Computed values

AuCd4 (I4/mmm); vdW-DF-C09; electronic density of states near the Fermi level (within about 0.2 eV): 0.368 states/eV per atom
ZrCu4Cd (F-43m); DFT (r2SCAN); computed band gap: 0.00 eV
Ag7Ga (Pmmm); hybrid DFT (HSE06) (remark: doubtful: it includes the strain energy of another functional's geometry); E_f: -0.01 eV atom⁻¹
ZrNiAgSi2 (I-4m2); hybrid DFT (HSE06); E_f: -0.47 eV atom⁻¹
Ni6Ga2In (C2/m); r2SCAN+rVV10; electronic density of states near the Fermi level (within about 0.2 eV): 0.799 states/eV per atom
CsRbV2N4 (F-43m), -2.4% biaxial strain in the (001) plane; hybrid DFT (HSE06); computed minimum direct energy gap: 1.252 eV; E_strained − E_unstrained: 9.080 meV/atom; half-trace of the in-plane stress tensor (compression negative): -3.416 GPa
antiperovskite Fe3CuN; WC; electronic density of states near the Fermi level (within about 0.2 eV): 1.185 states/eV per atom; spin polarization near the Fermi level: -45.89 %; largest single-site spin moment (m_max): 2.199 Bohr magnetons
Ag2HgSiSSe3 (Cm); MACE-MPA-0 (machine-learned potential); bulk modulus K: 36 GPa
WOs2Ni (P4/mmm), lattice fixed to that of WFe2Ni; MACE-MPA-0 (machine-learned potential); elastic stiffness c44: 378.4 GPa; ν_VRH: 0.337; v_L (polycrystal): 7.163 km s⁻¹; v_t (polycrystal): 3.549 km s⁻¹; elastic Debye temperature θ_D: 520.9 K
In6GaP4As3 (R3m); B1WC; computed minimum direct energy gap: 0.774 eV
fergusonite LaNbO4 (C2/c), [100], [010] shear strain component = +0.75%; DFT (r2SCAN); E_strained − E_unstrained: 0.079 meV/atom; σ_shear: 0.240 GPa
Hf2ZrTiO8 (P-42m), ε_biax = -0.5% in the (001) plane; MACE-MPA-0 (machine-learned potential); average volume per atom: 11.0 Å³ per atom
Ni5Al3 (Cmmm); SG4; electronic density of states near the Fermi level (within about 0.2 eV): 0.478 states/eV per atom
SnSi3O8 (C2); N12; average volume per atom: 16.8 Å³ per atom
HfTiAsP (P63mc); OFR2; E_f: -1.24 eV atom⁻¹
Cs3Ag3As2 (R-3m); MACE-MPA-0 (machine-learned potential); average volume per atom: 34.8 Å³ per atom
ScAlSi2 (P-3m1); HISS; computed band gap: 0.00 eV
PuGa (I4/mmm); DFT (PBEsol); electronic density of states near the Fermi level (within about 0.2 eV): 2.244 states/eV per atom; spin polarization near the Fermi level: 81.34 %; largest single-site spin moment (m_max): 5.253 Bohr magnetons
FeIr3 (I4/mmm); SevenNet-l3i5 (machine-learned potential); arithmetic mean of the Voigt and Reuss shear moduli: 113.9 GPa; E_Hill: 304.2 GPa; elastic stiffness c11: 394.5 GPa; elastic stiffness c12: 312.7 GPa; elastic stiffness c13: 233.7 GPa; elastic stiffness c33: 432.7 GPa
InAlWO6 (P-31c), ε_biax = -1.2% in the (11-20) plane; hybrid DFT (HSE06); computed minimum direct energy gap: 4.286 eV
K5AgO2Se (P4/mmm); DFT (PBEsol); arithmetic mean of the Voigt and Reuss shear moduli: 11.85 GPa; E_Hill: 30.81 GPa; elastic stiffness c11: 47.66 GPa; elastic stiffness c12: 7.92 GPa; elastic stiffness c13: 15.42 GPa
K2PbI4 (Imma); DFT (r2SCAN); bulk modulus K: 16 GPa
RbK2P (P4/mmm), P4/mmm atomic arrangement with 67% mixed pairs; DFT (PBEsol); average volume per atom: 35.4 Å³ per atom
Fe4Co3Ni (I4/mmm); MACE-MPA-0 (machine-learned potential); elastic stiffness c44: 139.6 GPa; ν_VRH: 0.306; v_L (polycrystal): 6.195 km s⁻¹; v_t (polycrystal): 3.277 km s⁻¹; elastic Debye temperature θ_D: 480.5 K